{"formula": "gas-phase dissociative ionization e⁻ + Ni(dmamp)2 → Ni(dmamp)⁺ + dmamp + 2 e⁻", "case": "dmamp: 1-dimethylamino-2-methyl-2-propoxo", "xc": "B2GP-PLYP-D3(BJ)//ωB97X-D3(BJ)", "remark": "not checked against measurements", "thermochemical reaction threshold ΔE(0 K) [eV]": 11.16}
{"formula": "90° (101) domain wall with head-to-tail polarization in ferroelectric Pca2_1 HfO2", "case": "a twin that exchanges a and c, by the operation (c,-b,a)", "xc": "HSE06 on r2SCAN+rVV10 geometries", "remark": "not checked against measurements", "theoretical bandgap (of a single domain, on the supercell's k-mesh) [eV]": 6.07, "theoretical bandgap (with the walls, on the supercell's k-mesh) [eV]": 5.65, "valence-band offset relative to a single domain [eV]": 0.34, "conduction band edge relative to a single domain's [eV]": -0.08, "size of the potential step across the wall [eV]": 0.18}
{"formula": "reaction Al(CH3)* → Al* + CH3* on Al/Sc-terminated Al3Sc(111) precovered with 13.8 Al per nm²", "case": "1.16 nm² surface supercell", "xc": "RPBE//rev-vdW-DF2", "remark": "this method puts whole depositions too far uphill", "reaction energy at infinite separation of the adsorbed species [eV]": 0.60}
{"formula": "isolated neutral P–Zn atom pair", "case": "lowest-lying state found, measured from the free-atom dissociation limit", "xc": "scalar-relativistic Hartree-Fock", "remark": "not checked against measurements", "interatomic potential energy U(r) at r = 1.1 Å [eV]": 43.31, "interatomic potential energy U(r) at r = 1.2 Å [eV]": 29.68, "interatomic potential energy U(r) at r = 1.3 Å [eV]": 20.41, "interatomic potential energy U(r) at r = 1.4 Å [eV]": 14.05, "interatomic potential energy U(r) at r = 1.5 Å [eV]": 9.650, "interatomic potential energy U(r) at r = 1.6 Å [eV]": 6.615}
{"formula": "Sb6 cluster on W(110)", "case": "most favorable adsorption geometry found, cluster unreacted with the surface", "xc": "PBEsol", "remark": "the same calculation in r2SCAN+rVV10 missed its lab check; a larger cell may hold a lower, longer shape", "fragmentation energy into adsorbed clusters of 4 and 2 atoms [eV]": 0.09}
{"formula": "(Mg, Ta) co-doped SrTiO3 perovskite (1 Mg and 2 Ta on Ti sites per 8 f.u.)", "case": "most favorable arrangement found, cell and ions relaxed, space group P4, referred to pseudo-cubic axes a ≤ b ≤ c", "xc": "LDA", "remark": "not checked against measurements; the cell is polar, so this may be a frozen ferroelectric's response; omits the quantum motion that keeps real SrTiO3 non-polar; includes local shifts around the defects", "point-charge polarization with formal ionic charges [μC/cm2]": 4.2}
{"formula": "amorphous phase of AlN", "case": "reaction Al-N + H2 → Al-H + H-N of one molecule with one Al-N bond, single site chosen for a low-energy product: bond length 1.79 Å, Al under attack bound to 4 N, departing N bound to 3 Al with angles of 107° and 136° to that bond", "xc": "rev-vdW-DF2 on r2SCAN+rVV10 geometries", "remark": "the same calculation in r2SCAN+rVV10 missed its lab check on reaction energies; a learned potential made the glass; other bonds change too; the search is unsure in glasses with a metal; the attacked bond doesn't fully break", "overall reaction energy from the free gas molecule and guest-free glass to the product (negative if downhill) [eV]": -0.77}
{"formula": "beta-Si3N4", "sg": "P63/m", "case": "Pt on Si's site, charge -3, spin 1/2, about C1 symmetry, nucleus: N with 2 Si at 1.66 to 1.67 Å and 1 Pt at 2.16 Å, 2.16 Å from the atom with the most spin", "xc": "DD-PBE0 on HSE06 geometries", "isotropic part of the nitrogen-14 hyperfine tensor [MHz]": 63.2, "nitrogen-14 anisotropic hyperfine parameter (A∥ − a)/2 [MHz]": 8.61, "C_Q(¹⁴N) [MHz]": -2.50, "net unpaired spin inside the atomic Voronoi polyhedron [electrons]": 0.180}
{"formula": "hydroxylated anatase TiO2(001), with 4.7 terminal OH per nm²", "case": "reaction O-H* + Hf(NMe2)4 → O-Hf(NMe2)3* + HNMe2 (first ligand exchange), 1.28 nm² cell", "xc": "HSE06-D3(BJ)//r2SCAN+rVV10", "remark": "not checked against measurements", "reaction energy ΔE, separated reactants → separated products [eV]": -1.88, "energy of the adsorbed products relative to the separated reactants, before desorption [eV]": -2.35, "ΔE_des of the gaseous product [eV]": 0.46}
{"formula": "amorphous InGaZnO4 with an amorphous SiO2 overlayer (model #2)", "case": "model's 35 Si atoms bonded to four O in the amorphous SiO2 in a stack", "xc": "PBEsol on HSE06 geometries", "remark": "atoms' shifts narrowly missed their lab check; one small model of the interface; the frozen core made Si's shifts 12% too large in test molecules", "average initial-state Si 2p core-level shift relative to the mean binding energy inside the amorphous SiO2 [eV]": -0.06, "lowest initial-state Si 2p BE shift with respect to the average line position inside the a-SiO2 [eV]": -0.89, "max. initial-state Si 2p BE shift (vs. mean BE inside the a-SiO2) [eV]": 0.62}
{"formula": "CO adsorbed on bare Pt(111)", "case": "coverage 0.94 per nm², intact", "xc": "r2SCAN+rVV10", "d_min(C_ads-Pt_surf) [Å]": 2.09, "largest change in C-O bond length on adsorption [Å]": 0.054}
{"formula": "Al0.67Sc0.33N (wurtzite), Mg content 8.33% and Ti content 8.33% of cation sites", "case": "σ = 0, Al24Sc16Ti4Mg4N48 SQS (one configuration), lowest path found for P reversal of 48 f.u., no constraint on the path", "xc": "r2SCAN+rVV10", "remark": "not checked against measurements", "polarization switching barrier [meV per formula unit]": 18.5}
{"formula": "corundum (alumina)", "case": "Ca-for-Al substitution (Ca_{Al}), charge state -1, free-carrier scattering neglected, defect concentration 1 × 10²⁰ cm⁻³, directionally averaged", "xc": "PBEsol (partly with r2SCAN force constants) + T-matrix and Boltzmann transport", "remark": "the same calculation in r2SCAN missed its lab check on dopants that give free carriers; the defect's scattering is probably a little low", "phonon thermal conductivity degradation (T = 300 K) [%]": 19, "additional thermal resistivity at room temperature [m K/kW]": 6.4}
{"formula": "ligand-exchange equilibrium [In(H2O)6]³⁺ + HPO4²⁻ ⇄ [In(HPO4)(H2O)5]⁺ + H2O in aqueous medium", "case": "ligand, in any protonation state: phosphate", "xc": "LC-ωPBE-D3(BJ)/SMD//B3LYP-D4 with no outer waters", "remark": "the same calculation in ωB97M-V/SMD missed its lab check; the method's mean absolute error on like measurements is 8.8 log units", "log stability constant (log₁₀ K) at 25 °C": 21.5}
{"formula": "a-SiO2 with a surface OH coverage of 4.1 per nm²", "case": "reaction O-H* + Hf(MeCp)2Me(OMe) → O-Hf(MeCp)2Me* + MeOH (Hf(MeCp)2Me(OMe) = methoxo(methyl)bis(methylcyclopentadienyl)hafnium) at a full inhibitor layer of (dimethylamino)trimethylsilane (bound by SiMe3(NMe2) + H* → SiC3H9* + C2H7N; 2.8 per nm²), less one molecule per cell,, 1.45 nm² surface unit cell", "xc": "optB88-vdW//r2SCAN+rVV10", "remark": "not checked against measurements; one patch of a glass that a learned potential made; the slab has a lower form", "E(adsorbed products) − E(separated reactants) [eV]": -0.64}
{"formula": "the reaction Ru(acac)3* + H* → Ru(acac)2* + Hacac* on Ru/Si-terminated CsCl-type RuSi(110)", "case": "Hacac: acetylacetone (enol), acac: acetylacetonate", "xc": "harmonic transition-state theory on r2SCAN+rVV10//rev-vdW-DF2", "remark": "the same calculation in rev-vdW-DF2 missed its lab check on barriers; the path may rise further; only an estimate, as no saddle converged", "common logarithm of the rate constant of the forward reaction in s⁻¹ per site, at 200 °C and unit coverages": -3.1, "common logarithm of the rate constant of the forward reaction in s⁻¹ per site, at 300 °C and unit coverages": -0.2, "common logarithm of the rate constant of the forward reaction in s⁻¹ per site, at 400 °C and unit coverages": 1.9, "log10 of the reverse reaction rate per site in s⁻¹ at unit coverages and 300 °C": -11.1}